Computed values

Cu2O(100) with 5.6 bridging OH per nm² (a model of copper's native oxide), reaction C6H6N* + H* → aniline at a full inhibitor layer of aniline (bound by aniline + OH* → C6H6N* + H2O; 4.2 per nm²), 1.43 nm² cell by transition-state theory on optB88-vdW//r²SCAN+rVV10 (remark: r2SCAN+rVV10 missed its lab check on layers' densities and losses; a higher saddle may lie on the way) → Arrhenius activation energy Ea,f of the forward step, T = 250 °C 1.29 eV, log10(kf/s⁻¹) at 250 °C 0.6
bare W(110), reaction C3H7Si* → C3H7* + Si* at a full inhibitor layer of trichloro(propyl)silane (bound by Si(nPr)Cl3 → SiC3H7* + 3 Cl*; 1.3 per nm²), 1.48 nm² cell by transition-state theory on optB88-vdW//r²SCAN+rVV10 (remark: r2SCAN+rVV10 missed its lab check on layers' densities and losses) → Arrhenius activation energy Ea,f of the forward step, T = 250 °C 1.49 eV, log10(kf/s⁻¹) at 250 °C -1.0, log10 of the gross forward rate per site in s⁻¹ at 250 °C, not corrected for the reverse reaction -1.0
a-TiO2 slab with 4.1 surface OH per nm², reaction C2H5O* → C2H4 + O* + H* at a full inhibitor layer of ethanol (bound by EtOH + OH* → C2H5O* + H2O; 4.1 per nm²), 1.46 nm² periodic slab model by transition-state theory on HSE06-D3(BJ)//r²SCAN+rVV10 (remark: r2SCAN+rVV10 missed its lab check on layers' densities and losses; one patch of a glass that a learned potential made) → Arrhenius activation energy Ea,f of the forward step, T = 250 °C 1.47 eV, log10(kf/s⁻¹) at 250 °C -1.9, base-10 logarithm of the reverse rate coefficient in s⁻¹ at 250 °C -0.8, Arrhenius activation energy for product desorption into the gas phase at 250 °C 0.41 eV, log10 of the first-order rate constant for desorption of the gaseous product in s⁻¹ at 250 °C 11.0
a-Si3N4 with 4.3 NH2/nm² and 4.3 NH/nm², reaction C7H5O2* + H* → PhCOOH at a full inhibitor layer of benzoic acid (bound by PhCOOH + NH2* → C7H5O2* + NH3; 4.3 per nm²), 1.16 nm² periodic slab model by transition-state theory on rev-vdW-DF2//r²SCAN+rVV10 (remark: r2SCAN+rVV10 missed its lab check on layers' densities and losses; its edge-sharing tetrahedra may be unusually reactive; one patch of a glass that a learned potential made; the saddle may be that of another motion; the slab has a lower form) → Arrhenius activation energy Ea,f of the forward step, T = 250 °C 2.26 eV, log10(kf/s⁻¹) at 250 °C -8.0
a-HfO2 slab with 6.7 surface OH per nm², reaction C2F3O2* + H* → CF3COOH at a full inhibitor layer of CF3COOH (bound by CF3COOH + OH* → C2O2F3* + H2O; 4.2 per nm²), 1.19 nm² periodic slab model by transition-state theory on rev-vdW-DF2//r²SCAN+rVV10 (remark: r2SCAN+rVV10 missed its lab check on layers' densities and losses; an upper limit; one patch of a glass that a learned potential made) → Arrhenius activation energy Ea,f of the forward step, T = 250 °C 1.48 eV, log10(kf/s⁻¹) at 250 °C -1.5
a-Ta2O5 slab with 4.7 surface OH per nm², reaction C4H12NOSi* + H* → C4H13NOSi at a full inhibitor layer of bis(dimethylamino)dimethylsilane (bound by SiMe2(NMe2)2 + H* → SiC4H12N* + C2H7N; 3.1 per nm²), 1.27 nm² periodic slab model by transition-state theory on r²SCAN+rVV10 (remark: this method missed its lab check on layers' densities and losses; one patch of a glass that a learned potential made; the slab has a lower form) → Arrhenius activation energy Ea,f of the forward step, T = 250 °C 0.45 eV, logarithmic forward prefactor log10(νf/s⁻¹) at 250 °C 13.1, log10(kf/s⁻¹) at 250 °C 8.8, base-10 logarithm of the reverse rate coefficient in s⁻¹ at 250 °C 12.9, Arrhenius activation energy for product desorption into the gas phase at 250 °C 1.58 eV, log10 of the prefactor of desorption of the gaseous product in s⁻¹ at 250 °C 19.8
amorphous MoO3 with 4.1 OH/nm² (model of the native oxide on Mo), reaction C4H9S* → C4H8 + SH* at a full inhibitor layer of butanethiol (bound by BuSH + OH* → C4H9S* + H2O; 4.1 per nm²), 1.46 nm² periodic slab model by transition-state theory on optB88-vdW//r²SCAN+rVV10 (remark: r2SCAN+rVV10 missed its lab check on layers' densities and losses; its electronic state is in doubt; may be too low, as electrons probably enter the slab's coarsely sampled conduction band; one patch of a glass that a learned potential made) → Arrhenius activation energy Ea,f of the forward step, T = 250 °C 1.95 eV, log10(kf/s⁻¹) at 250 °C -5.1, base-10 logarithm of the reverse rate coefficient in s⁻¹ at 250 °C 0.8
amorphous Al2O3 with 7.2 OH per nm², reaction C5H10F3OSi* + H* → C5H11F3OSi at a full inhibitor layer of (dimethylamino)dimethyl(3,3,3-trifluoropropyl)silane (bound by SiMe2(C2H4CF3)(NMe2) + H* → SiC5H10F3* + C2H7N; 1.8 per nm²), 1.11 nm² cell by transition-state theory on rev-vdW-DF2//r²SCAN+rVV10 (remark: r2SCAN+rVV10 missed its lab check on layers' densities and losses; one patch of a glass that a learned potential made; the slab has a lower form) → Arrhenius activation energy Ea,f of the forward step, T = 250 °C 1.14 eV, log10(kf/s⁻¹) at 250 °C 1.5, Arrhenius activation energy for product desorption into the gas phase at 250 °C 1.15 eV, log10 of the first-order rate constant for desorption of the gaseous product in s⁻¹ at 250 °C 8.5
bare Ru(0001) slab, reaction C2H5O* → C2H4O + H* at a full inhibitor layer of ethanol (bound by EtOH → C2H5O* + ½ H2; 5.7 per nm²), 1.57 nm² periodic slab model by transition-state theory on rev-vdW-DF2//r²SCAN+rVV10 (remark: r2SCAN+rVV10 missed its lab check on layers' densities and losses) → Arrhenius activation energy Ea,f of the forward step, T = 250 °C 0.45 eV, log10(kf/s⁻¹) at 250 °C 8.7, base-10 logarithm of the reverse rate coefficient in s⁻¹ at 250 °C 7.6, Arrhenius activation energy for product desorption into the gas phase at 250 °C 1.06 eV, log10 of the first-order rate constant for desorption of the gaseous product in s⁻¹ at 250 °C 8.1
bare (100) face of TiN, reaction CHO2* → H* + CO2 at a full inhibitor layer of HCOOH (bound by HCOOH → CHO2* + ½ H2; 5.6 per nm²), 1.78 nm² periodic slab model by transition-state theory on optB88-vdW//r²SCAN+rVV10 (remark: r2SCAN+rVV10 missed its lab check on layers' densities and losses; a higher saddle may lie on the way) → Arrhenius activation energy Ea,f of the forward step, T = 250 °C 1.97 eV, log10(kf/s⁻¹) at 250 °C -4.6, base-10 logarithm of the reverse rate coefficient in s⁻¹ at 250 °C 12.3
a-SiO2 slab with 4.1 surface OH per nm², reaction C4H12NOSi* + H* → C4H13NOSi at a full inhibitor layer of bis(dimethylamino)dimethylsilane (bound by SiMe2(NMe2)2 + H* → SiC4H12N* + C2H7N; 2.1 per nm²), 1.45 nm² periodic slab model by transition-state theory on optB88-vdW//r²SCAN+rVV10 (remark: r2SCAN+rVV10 missed its lab check on layers' densities and losses; a lower path may exist; one patch of a glass that a learned potential made; the products lie above the transition state; the slab has a lower form) → Arrhenius activation energy Ea,f of the forward step, T = 250 °C 1.55 eV, log10(kf/s⁻¹) at 250 °C -2.2
monoclinic ZrO2(-111), hydroxylated (4.5 bridging OH per nm²), reaction C4H12NOSi* + H* → C4H13NOSi at a full inhibitor layer of bis(dimethylamino)dimethylsilane (bound by SiMe2(NMe2)2 + H* → SiC4H12N* + C2H7N; 2.3 per nm²), 1.33 nm² periodic slab model by transition-state theory on r²SCAN+rVV10 (remark: this method missed its lab check on layers' densities and losses) → Arrhenius activation energy Ea,f of the forward step, T = 250 °C 0.67 eV, logarithmic forward prefactor log10(νf/s⁻¹) at 250 °C 12.8, log10(kf/s⁻¹) at 250 °C 6.3, base-10 logarithm of the reverse rate coefficient in s⁻¹ at 250 °C 12.9, Arrhenius activation energy for product desorption into the gas phase at 250 °C 1.67 eV, log10 of the prefactor of desorption of the gaseous product in s⁻¹ at 250 °C 20.3